DFT results

[DFT (r2SCAN)] ZrTiN (Pmn21), (100) surface, 4.8 Å film: density of states within about 0.2 eV of the Fermi energy = 0.962 states/eV per atom
[DFT (LDA)] CuO, (101)-oriented slab, ~8 Å thick: density of states within about 0.2 eV of the Fermi energy = 0.655 states/eV per atom
[DFT (PBEsol)] MoAs2 (I4/mmm), (100) surface, 5.0 Å film: density of states within about 0.2 eV of the Fermi energy = 0.593 states/eV per atom
[DFT (r2SCAN)] tetragonal LaCuSb2 (100) (No. 129), 8.8 Å thin film (remark: doubtful): density of states within about 0.2 eV of the Fermi energy = 0.314 states/eV per atom